DFT results

Compound, Space group, Theory, Shear modulus [GPa], Young's modulus [GPa], measured
GaAl(BO3)2, P2/c, DFT (r2SCAN), 98, 248, -
rock-salt AgCl, Fm-3m, r²SCAN+rVV10, 8, 24, "shear modulus = 8.1 GPa (rocksalt), Young's modulus = 20 GPa"
TaCu₃, #123, DFT (r2SCAN), 48, 131, -
GaAlN2, Pna21, DFT (r2SCAN), 123, 307, -
Cu₆AlSi, #25, DFT (r2SCAN), 59, 158, -
vanadium dioxide (VO₂), #51, r²SCAN+U, 112, 291, -
GeTe2, P-3m1, r²SCAN+D4, 10, 27, -
Sc₄Nb₄MoC₄N₅, #164, DFT (PBEsol), 190, 462, -
RaPrCuS₃, #63, r²SCAN+rVV10, 27, 69, -
Ra₆Pt₂TlBi, #174, r²SCAN+rVV10, 14, 35, -
Ni3WO6, R3, r²SCAN+U, 79, 208, -
Fe₂Co₃NiAlSi, #160, DFT (r2SCAN), 96, 247, -
Hf₄AsN₄Br₂, #160, r²SCAN+D4, 29, 75, -
Re₂AgB₃, #164, r²SCAN+rVV10, 108, 283, -
CaMgN, #12, DFT (r2SCAN), 24, 61, -
NaAsN2, I-42d, r²SCAN+rVV10, 59, 150, -
WFe₇Al₁₂Si₁₀, #146, DFT (r2SCAN), 60, 156, -
BaHfTe₃, #62, r²SCAN+rVV10, 26, 65, -
AgCuMgAlSe₄, #82, r²SCAN+rVV10, 12, 33, -
double perovskite Ba₂ScTaO₆, #225, DFT (r2SCAN), 103, 255, -
RbCrN₂, #227, DFT (PBEsol), 37, 101, -
V4SiC3, P63/mmc, DFT (r2SCAN), 154, 384, -
Fe₂IrAg₄Au₅, #123, DFT (r2SCAN), 41, 112, -
Pb₄HfSn₃O₁₂, #146, r²SCAN+rVV10, 28, 70, -
MgZn₄S₅, #156, DFT (r2SCAN), 31, 81, -
BiCu₂O₄, #15, r²SCAN+U, 48.5, 132, -
scandium dioxide (ScO₂), #12, DFT (r2SCAN), 95, 244, -
Li2HfTiIr2GeSi, P-4m2, DFT (r2SCAN), 88, 226, -
NdTiTaO6, Pna21, DFT (r2SCAN), 96, 245, -
BeGaAlO₄, #62, DFT (r2SCAN), 134, 335, -
Y₃Zn₂Al₂Ge₄As, #160, DFT (r2SCAN), 50, 124, -
KNaTaWO₆, #123, DFT (r2SCAN), 125, 316, -